Computed values

Crystal, Space group, Case, Theory, Remark, Result
Ge1 O8 Ti3, P2, "neutral vacancy on the Ti sublattice (site 1 of 3), calculated in a cell of 24 atoms", rMS-RPBEl, -, net spin magnetization integrated over the cell 4 Bohr magnetons; highest spin moment of any atom 0.659 Bohr magnetons
Br3 Ca3 Sb1, Pm-3m, "substitutional Sn impurity at the Sb site, 1-in-4 replacement", TPSS, "doubtful: the moment doesn't fit the electron count, so bands are partly filled on this k-mesh", net spin magnetization integrated over the cell 0.778 Bohr magnetons; highest spin moment of any atom 0.225 Bohr magnetons
NaSc2BiO6, R3, "Ca substituting for Na, 1 in 4", DFT (LDA), doubtful, net spin magnetization integrated over the cell 0.481 Bohr magnetons; highest spin moment of any atom 0.045 Bohr magnetons
Pt7Cu, Fm-3m, "Ni substituting for Cu, 1 in 4", DFT-PBEsol, doubtful, net spin magnetization integrated over the cell 2.091 Bohr magnetons
Fe2 O1 Se2 Sr1, Pmmn, "substitutional Ba impurity at the Sr site, 1-in-4 replacement", DFT (r2SCAN), not the ground state, net spin magnetization integrated over the cell 32 Bohr magnetons; highest spin moment of any atom 3.366 Bohr magnetons
Ga1 In1 Se2, Pmma, "substitutional Cd impurity at the In site, 1-in-8 replacement", rVV10, "doubtful: the moment doesn't fit the electron count, so bands are partly filled on this k-mesh", net spin magnetization integrated over the cell 0.554 Bohr magnetons; highest spin moment of any atom 0.037 Bohr magnetons
titanium trichloride, C2/c, "neutral vacancy on the Cl sublattice (site 1 of 3), calculated in a cell of 32 atoms", rMS-RPBEl, -, net spin magnetization integrated over the cell 9 Bohr magnetons; highest spin moment of any atom 1.270 Bohr magnetons
Li3 N1 O8 Ta3, P1, dopants far apart, AM05, -, net spin magnetization integrated over the cell 2 Bohr magnetons; highest spin moment of any atom 1.060 Bohr magnetons